amorphous SiO2 with 4.1 F per nm², etch step (*O)SiF3 + Cl2(g) → *OCl + SiClF3(g) (Cl2 breaking the last Si-O back bond; once the site has reacted with 2 HF), at a site where one Si atom starts bonded to F at 1.56, F at 1.57, F at 1.57, O at 1.60 Å, 1.45 nm² cell by transition-state theory on RPBE//r2SCAN+rVV10 (remark: r2SCAN+rVV10 missed its lab check on barriers; a lower path may exist; one patch of a glass that a learned potential made; one site of one small amorphous model; the surface is metastable, as it has a lower form) → log10 of the rate of crossing the barrier in s⁻¹ (from the gas at 1 Torr, per free site, 25 °C) -52.7, log10 of the rate of crossing the barrier in s⁻¹ (from the gas at 1 Torr, per free site, 250 °C) -29.3, log10 of the rate of crossing the barrier in s⁻¹ (from the gas at 1 Torr, per free site, 600 °C) -16.8